Calculated properties

| Formula | Symmetry | Case | lab value | Theory | Remark | Result |
|---|---|---|---|---|---|---|
| Rb2HfCl6 | R-3 | - | - | DFT (r2SCAN) | - | mean electronic relative permittivity 2.766; long-wavelength refractive index (mean over directions) 1.663; birefringence (extraordinary less ordinary index) 0.000 |
| NaAgC2N2 | R-3m | - | - | GAM | - | mean electronic relative permittivity 2.652; long-wavelength refractive index (mean over directions) 1.629; birefringence (extraordinary less ordinary index) 0.176 |
| In2O3 | R-3 | +0.75% shear strain between [11-20] and [1-100] | unstrained In2O3 (Ia-3): electronic permittivity = 4.08 (single crystal), refractive index = 1.95 (at 1250 nm) | r2SCAN+D4 | - | mean electronic relative permittivity 4.252; long-wavelength refractive index (mean over directions) 2.062 |
| GeN | Pnnm | - | - | DFT-LDA | doubtful | mean electronic relative permittivity 6.656; long-wavelength refractive index (mean over directions) 2.580 |
| Cd4ZnS4Se | R3m | - | - | DFT (PBEsol) | doubtful | mean electronic relative permittivity 6.657; mean lattice thermal conductivity at 300 K 9.949 W/(m K); lattice thermal conductivity across the c axis at 300 K 10.60 W/(m K); lattice thermal conductivity along the c axis at 300 K 8.649 W/(m K); mean lattice thermal conductivity at 300 K with a single isotope of each element 10.32 W/(m K); long-wavelength refractive index (mean over directions) 2.580 |
| LiC2HO2 | P-1 | +3% uniaxial strain along [100] | - | r2SCAN+D3(BJ) | - | mean electronic relative permittivity 2.626; long-wavelength refractive index (mean over directions) 1.621 |
| Cs2PbSe2O8 | R-3m | on the lattice of Rb2PbSe2O8 | - | DFT (r2SCAN) | - | mean electronic relative permittivity 3.322; long-wavelength refractive index (mean over directions) 1.823; birefringence (extraordinary less ordinary index) -0.057 |
| BeHgMg2Se4 | R3m | - | - | r2SCAN+D4 | doubtful | mean electronic relative permittivity 5.715; long-wavelength refractive index (mean over directions) 2.391 |
| PbCd3TeSSe2 | Cm | on the lattice of PbZn3TeSSe2 | - | DFT (r2SCAN) | doubtful: a control may not isolate what it is meant to, or may not be quite as described | mean electronic relative permittivity 8.529 |
| Be2SiCN4 | I212121 | - | - | DFT (r2SCAN) | - | mean electronic relative permittivity 4.435; long-wavelength refractive index (mean over directions) 2.106 |
| Y2NaAgS4 | Pm | - | - | DFT (r2SCAN) | - | mean electronic relative permittivity 5.345; long-wavelength refractive index (mean over directions) 2.312 |
| Na4BaSb2 | R-3m | - | - | DFT (PBEsol) | doubtful | mean electronic relative permittivity 10.09; long-wavelength refractive index (mean over directions) 3.177 |
| LiK2BiF6 | R-3 | - | - | DFT (r2SCAN) | - | mean electronic relative permittivity 2.313; long-wavelength refractive index (mean over directions) 1.521; birefringence (extraordinary less ordinary index) -0.015 |
| LaYCu2S4 | P-3m1 | - | - | DFT (r2SCAN) | - | mean electronic relative permittivity 5.101; long-wavelength refractive index (mean over directions) 2.258 |
| KRbIn2As2O | Cm | - | - | DFT (PBEsol) | doubtful | mean electronic relative permittivity 7.795; long-wavelength refractive index (mean over directions) 2.792 |
| Ba4SeTe3 | Pmmm | at 6 GPa | - | DFT (PBEsol) | doubtful | mean electronic relative permittivity 6.936; long-wavelength refractive index (mean over directions) 2.634 |